First-principles data

rSCAN gives Na2ZnSiS4 in I-4 (on the lattice of Na2ZnSiSe4) a calculated minimum direct energy gap of 3.287 eV. MACE-MPA-0 (machine-learned potential) predicts that SrCa3SiGeO8 in C2, no. 5 has a G_H of 41.18 GPa, an E_VRH of 107.0 GPa, a maximum zone-centre vibrational frequency of the computational cell of 857.7 cm-1, a formation energy referenced to the F222 phases of Sr4SiGeO8 and Ca4SiGeO8 of 3.351 meV/atom, a Poisson's ratio (Voigt–Reuss–Hill average) of 0.300 and a polycrystalline longitudinal sound velocity of 6.363 km s⁻¹. rMGGAC predicts that CoGa2 in P4/mmm (+2% biaxial strain in the (110) plane, other dimensions held) has an average DOS within approximately ±0.2 eV of the Fermi level of 0.541 states/eV per atom and a Fermi-surface average of v_F of 5.287 10⁵ m/s. optB88-vdW gives SrZn2F6 in P-31m, no. 162 an electron band mass of 0.53 m0. DFT-PBEsol predicts that In4Al2AsPSb4 in C2, no. 5 has a V/N of 29.8 Å³/atom. DFT-HSE06 predicts that BaSrCaFeO5 in Imm2, no. 44 (under 2 GPa) has an average DOS within approximately ±0.2 eV of the Fermi level of 0.098 states/eV per atom, a spin polarisation in the vicinity of the Fermi level of -47.66 % and a largest single-site spin moment (m_max) of 3.048 μ_B. DFT-r2SCAN gives ScAl3N4 in Pm (+3% biaxial strain in the (100) plane, other dimensions held) an E_strained − E_unstrained of 27.44 meV/atom and a half-trace of the in-plane stress tensor (compression negative) of 12.40 GPa. DFT-PBEsol gives RbNaLiP in R3m, no. 160 an enthalpy of formation of -0.36 eV/atom.